DFT results

rev-vdW-DF2 gives the band of the rock of CH3 bonded to Si (the 3rd highest in wavenumber of 3 such; one mode per cell) at the reacting site before the step O-SiMe3* + InMe3 → O-InMe2* + SiMe4 (earlier: SiMe3(NMe2) binds at O-H and loses NMe2 as HNMe2) on α-cristobalite SiO2(101) surface with 4.9 single silanol groups per nm² (1.6 nm² supercell) (remark: not checked against measurements; less sure, as it couples to atoms that were held) an IR intensity per cell with the field normal to the surface of 0.0 km/mol.